Calculated properties

Formula & Symmetry & System & Method & Remark & Result & lab value \\
\hline
W2O3Se5 & Cc & - & r²SCAN+rVV10 & - & net magnetic moment μ 0.00 μ_B/atom & - \\
ThV2Ge2C & P4/mmm, No. 123 & - & DFT (PBE) & - & ρ 8.61 g cm⁻³; decomposition energy ΔEd (compound minus competing phases) 15 meV per atom; cohesive energy Ec 5.97 eV atom⁻¹; total DOS at the Fermi energy 0.67 per eV per atom & - \\
SrMgH4 & Cmc21 & - & r2SCAN meta-GGA & - & shallow-acceptor binding energy (hydrogenic effective-mass model) 121.39 meV; acceptor Bohr radius 5.1 Å; hydrogenic donor ionization energy ED 128.00 meV; hydrogenic donor radius 4.8 Å; static dielectric constant for point-charge screening 12.0 & - \\
Na2WO4 & Cmcm & - & r2SCAN meta-GGA & - & formation energy -2.29 eV atom⁻¹ & Na2WO4 (Fd-3m): formation enthalpy = -1547 kJ/mol \\
Na2PdCl4 & P2_1/c, No. 14 & - & r²SCAN+rVV10 & - & calculated minimum direct band gap 1.33 eV & - \\
Ba3Y2O5Se & P4/mmm, No. 123 & - & HSE06 hybrid DFT & - & calculated Eg 3.71 eV & - \\
Rb5TeCl3 & Cmcm & - & r²SCAN+rVV10 & - & calculated minimum direct band gap 1.96 eV & - \\
CdCl2 & C2/m, No. 12 & - & r²SCAN+D4 & - & ρ 4.08 g cm⁻³; decomposition energy ΔEd (compound minus competing phases) 11 meV per atom & CdCl2 (hexagonal, R-3m): density = 4.05 g/cm³ \\
La2Ru2Al & Cmce, No. 64 & - & r2SCAN meta-GGA & - & net magnetic moment μ 0.00 μ_B/atom & - \\
KAs2F7 & P2_1/c, No. 14 & - & r²SCAN+rVV10 & - & calculated Eg 5.36 eV & - \\
Au overlayer formed on −2%-strained Pd(100) at T = 470 K and F = 100 ML s⁻¹ & - & - & VASP (PBE) & - & Ea for step descent 0.488 eV; log₁₀(N_isl/cm⁻²) 12.68; uncovered seed fraction at 1 ML 4.44 %; fraction of atoms that exchange places with seed atoms 0.0 % & - \\
Zr2TlN & P6_3/mmc, No. 194 & - & r²SCAN+rVV10 & - & formation energy -1.17 eV atom⁻¹ & - \\
Si: silicon with 1 B and 3 O added, and 1 Si removed, in charge state −1, structure 1a837c & - & - & our DFT code (PBEsol) & - & energy referenced to the starting point 0.22 eV & - \\
La3Tl5 (110) surface & Cmcm, No. 63 & - & DFT (PBE) & - & surface energy 0.70 J m-2 & - \\
LiCrGeO4 & Imma, No. 74 & ion: Li, by: vacancy & the learned potential PET-OMat (on structures that it relaxed and DFT didn't) & - & lithium vacancy migration energy Em (machine-learning interatomic potential) 0.30 eV; 3D percolation barrier for lithium vacancy hopping, computed with a machine-learning force field (MLFF) 0.66 eV & - \\
selenium-doped CuI with a dopant concentration of 10^16 cm⁻³, grown at 350 °C and anion share 0.69 & - & - & HSE (33% exact exchange) defect energies in mass action & - & base-10 logarithm of the hole concentration per cm³ 19.93; log10 of the compensating charge density in e/cm³ 14.1; log₁₀ of the solute saturation concentration in cm⁻³ 16.89; solute supersaturation Δμ -0.111 eV & - \\
LiVO2(OH)2 & Fdd2 & no spin & r2SCAN meta-GGA & - & formation energy -1.90 eV atom⁻¹ & - \\
CsCu4Au6 & P-31m, No. 162 & - & DFT (PBE) & - & ρ 10.60 g cm⁻³; cohesive energy Ec 2.96 eV atom⁻¹; total DOS at the Fermi energy 0.32 per eV per atom & - \\
Mg6Zr2H & P3m1, No. 156 & - & r2SCAN meta-GGA & the magnetic order is undecided & largest site-resolved magnetic moment 0.20 Bohr magnetons; magnetization 0.00 T; absolute spin polarisation at the Fermi level 0.0 %; energetic preference for ferromagnetism over the lowest-lying alternative ordering -1.4 meV per magnetic atom & - \\
LiGdO2 & P2_1/m, No. 11 & - & r2SCAN meta-GGA & - & largest site-resolved magnetic moment 6.84 Bohr magnetons; magnetization 0.00 T; energetic preference for ferromagnetism over the lowest-lying alternative ordering -5.1 meV per magnetic atom & - \\
LaPt4In & F-43m, No. 216 & - & DFT (PBE) & - & formation energy -0.82 eV atom⁻¹ & - \\
arsenic-doped ZnTe with a dopant concentration of 10^17.5 cm⁻³, grown at 320 °C and anion share 0 & - & - & VASP (PBEsol with hybrid band edges) & - & base-10 logarithm of the hole concentration per cm³ 17.41; acceptor ionization energy 0.0495 eV; log₁₀ of the solute saturation concentration in cm⁻³ 17.17; solute supersaturation Δμ 0.0742 eV & - \\
Si4O7Br2 & C2, No. 5 & - & HSE06 hybrid DFT & - & calculated Eg 6.52 eV & - \\
ScO(OH) & Cmc2_1, No. 36 & - & r2SCAN meta-GGA & - & electronic dielectric constant 3.48 & - \\